Crystal  Symmetry  System  Method  Remark  Result
YAl7N8  Cm  -  r²SCAN  -  magnetic moment 0.00 μB per atom
Ruddlesden-Popper Ba2ZrO4  -  -  r2SCAN0  -  formation energy -3.42 eV per atom
BiAs3Te6  R3m  -  Meep, on r2SCAN with the gap of HSE06  -  wire-grid extinction ratio at 193 nm 7.0 dB; wire-grid transmittance at 193 nm 20 %
magnesium zinc sulfide (MgZnS2)  I-42d  temperature: 300  r2SCAN+rVV10  -  lattice thermal conductivity in its best direction at 300 K by the Boltzmann equation in r2SCAN 15.27 W/(m K); mean lattice thermal conductivity with one isotope of each element at 300 K by the Boltzmann equation in r2SCAN 15.15 W/(m K); share of the heat-carrying phonons' scattering that is by four-phonon collisions at 300 K by the Boltzmann equation in r2SCAN 9.0 %; free path beyond which half of the heat is carried at 300 K by the Boltzmann equation in r2SCAN 212.8 nm; lattice thermal conductivity along a at 300 K by the Boltzmann equation in r2SCAN 14.39 W/(m K); lattice thermal conductivity along b at 300 K by the Boltzmann equation in r2SCAN 14.39 W/(m K)
zirconium iridium silicide (ZrIrSi)  Pnma  -  the bands' velocities (r2SCAN, with PBEsol's spin-orbit correction)  -  plasma energy in r2SCAN, with any correction for spin-orbit coupling 2.71 eV
LaNiIn4 intermetallic  Cmcm  (010) surface, non-spin-polarized  r2SCAN+rVV10  -  work function 4.11 eV
CsCl-type GdAl  Pm-3m  (221) surface  r²SCAN  -  work function 3.37 eV
scandium ruthenium germanide (Sc4Ru7Ge6)  Im-3m  -  r²SCAN  -  density 8.24 g/cm³; energy above competing phases 12 meV/atom; cohesive energy 5.55 eV/atom; states at Fermi level 0.67 per eV per atom
zinc beryllium selenide (Zn3BeSe4)  P-43m  temperature: 300, mass of: Zn, mass: 200.6  Boltzmann equation in r2SCAN, with Zn's mass set to 200.6  -  share of the lattice thermal conductivity that is tunnelling between modes at 300 K by the Boltzmann equation in r2SCAN, with one element's mass changed 1.16 %; share of the heat-carrying phonons' scattering that is by four-phonon collisions at 300 K by the Boltzmann equation in r2SCAN, with one element's mass changed 10.7 %; free path beyond which half of the heat is carried at 300 K by the Boltzmann equation in r2SCAN, with one element's mass changed 169.4 nm; lattice thermal conductivity along a at 300 K by the Boltzmann equation in r2SCAN, with one element's mass changed 8.02 W/(m K); lattice thermal conductivity along b at 300 K by the Boltzmann equation in r2SCAN, with one element's mass changed 8.02 W/(m K); lattice thermal conductivity along c at 300 K by the Boltzmann equation in r2SCAN, with one element's mass changed 8.02 W/(m K)
LaFeTeO6  P-31c  temperature: 300  Boltzmann equation in PET-OMat, on a structure that the potential relaxed and DFT didn't  without scattering by spins  lattice thermal conductivity along b at 300 K by the Boltzmann equation in a learned potential 6.06 W/(m K); lattice thermal conductivity along c at 300 K by the Boltzmann equation in a learned potential 5.16 W/(m K)
strontium indium sulfide  Fddd  -  r2SCANh  -  formation energy -1.32 eV per atom
NdSc(PO4)2  I-4m2  -  HSE  4f moments left out  magnetic moment 0.00 μB per atom
HgGeSe  P21/m  (11-1) surface  r2SCAN+rVV10  perhaps lowered by a distortion  surface energy 0.38 J/m²
BaAg2 intermetallic  Imma  (10-11) surface  r²SCAN  -  surface energy 0.52 J/m²
rubidium peroxide  Immm  -  r2SCAN+rVV10  -  magnetic moment 0.00 μB per atom
Ag2BeSiS4  I-4  -  Boltzmann equation in r2SCAN  -  share of the lattice thermal conductivity that is tunnelling between modes at 300 K by the Boltzmann equation in r2SCAN 13.74 %; ratio of the best direction's lattice thermal conductivity to the worst's at 300 K by the Boltzmann equation in r2SCAN 1.24; lattice thermal conductivity in its worst direction at 300 K by the Boltzmann equation in r2SCAN 1.21 W/(m K); mean width of the phonons, as a share of their frequency, at 300 K by the Boltzmann equation in r2SCAN 3.66 %; mean lattice thermal conductivity in r2SCAN at 300 K 1.4 W/(m K)
AlSiTe  R-3m  -  perturbation theory (r2SCAN)  -  electronic permittivity, as AMSET was given it 8.2
zirconium tantalum boride (ZrTa2B4)  Immm  -  Ziman's formula (on r2SCAN's electron-phonon coupling, with PBEsol's spin-orbit correction)  -  rise of the phonon-limited resistivity with temperature at 300 K in r2SCAN, with any correction for spin-orbit coupling 0.469 % per K
strontium iridium oxide (Sr4IrO6)  R-3c  -  r²SCAN  -  shear modulus 51 GPa; Young's modulus 133 GPa
magnesium hafnium nitride (MgHf3N4)  C2/m  (31-1) surface  r²SCAN  -  surface energy 1.57 J/m²
hafnium zirconium nitride (Hf3ZrN2)  C2/m  (20-1) surface  r²SCAN  -  work function 3.45 eV
ThSc2Co9 intermetallic  R-3m  (11-20) surface  r²SCAN  -  work function 3.93 eV
rubidium lithium oxide (RbLiO)  Pnma  -  perturbation theory for the Raman spectrum (r2SCAN, on optB86b-vdW's modes)  -  scattering efficiency of the strongest Raman line above 50 cm⁻¹ 34.1 10⁻⁹ per cm and steradian; scattering efficiency of all the Raman lines above 50 cm⁻¹, longitudinal ones aside 102.9 10⁻⁹ per cm and steradian; share of the strongest Raman line in the spectrum's area 33 %
Sc3Mg2Pd3 intermetallic  P63/mcm  -  linear response in r2SCAN  -  electron-phonon coupling λ 0.61
Rb2Te5  C2/m  -  HSEsol  -  formation energy -0.59 eV per atom
ZrMo7 intermetallic  P4/mmm  (112) surface  r²SCAN  -  surface energy 2.78 J/m²
BiNi2BP2O10  P21/m  -  r2SCAN+U  -  formation energy -2.13 eV per atom
Mg6SeS5  C2/m  -  HSE  -  theoretical least direct gap 3.62 eV
Ge3Te4  Cmmm  -  r²SCAN  -  volume 27.9 Å³ per atom
yttrium silver telluride (YAgTe2)  P-421m  temperature: 600, bands: hse06, doping: 19  r2SCAN's bands fitted to HSE06's (with spin-orbit coupling)  -  band gap of the bands used, in HSE06 with spin-orbit coupling, negative for an overlap 1.38 eV
Co2GaGe  Fm-3m  -  r²SCAN  -  largest atomic moment 0.83 μB; magnetisation 0.36 T; size of the spin polarisation at Fermi level 27 %; lead of parallel spins over the best other order 50 meV per magnetic atom
Sn2(PO4)2(SO4)  Cc  -  r2SCANh  -  theoretical band gap 5.18 eV